Ga4TeSeS2 in P3m1 by PBEsol+D3(BJ) -> VRH shear modulus G 25.90 GPa, VRH-averaged elastic modulus E 63.98 GPa, highest phonon frequency at q = 0 for the cell used in the calculation 338.7 cm-1, ν_H 0.235
ZrTi3Si8 in Amm2, As substituting for Si (next to 2 Si, 4 Ti and 2 Zr), 1 in 24 by r2SCAN -> DOS near E_F (about ±0.4 eV) 0.301 states/eV per atom
MgO in I4/mmm, N substituting for O, under +0.8% of biaxial strain in the (001) plane, 1 in 27 by LDA -> cell spin magnetic moment 1 Bohr magnetons, max. atomic spin moment m_s 0.575 Bohr magnetons
SnGe in F-43m, (110) surface, 6.6 Å film, hydrogen-capped by r2SCAN+rVV10 -> electron affinity 3.72 eV